First-principles data

Q: What does r²SCAN give for PtAg [P$\bar{6}$m2, No. 187]?
A: The shear modulus μ is 59 GPa and the elastic modulus (E) is 160 GPa.